First-principles data

formula  symmetry  method  remark  formation enthalpy [eV atom⁻¹]
iridium platinum nickel silicide IrPt2NiSi4  Pm  revTPSS  doubtful: it includes the strain energy of another functional's geometry  -0.70